Computed values

r2SCAN+rVV10 run on C5H4IN2O2Rh [P2_1/c] finished: mean Rh Bader volume = 18.6 Å³, mean C Bader volume = 11.0 Å³, mean O Bader volume = 19.5 Å³, mean N Bader volume = 11.8 Å³, mean H Bader volume = 5.7 Å³, mean I Bader volume = 47.4 Å³
r²SCAN run on Co30 Lu6 P19 [P-6] finished: mean Lu Bader volume = 12.4 Å³, mean Co Bader volume = 10.3 Å³, mean P Bader volume = 13.7 Å³
r²SCAN run on Au6 Cu1 Pd2 [C2/m] finished: mean Pd Bader volume = 15.4 Å³, mean Cu Bader volume = 11.6 Å³, mean Au Bader volume = 17.6 Å³
r²SCAN run on Ir1 Ni2 Y2 [C2/c] finished: mean Y Bader volume = 15.1 Å³, mean Ni Bader volume = 16.5 Å³, mean Ir Bader volume = 26.1 Å³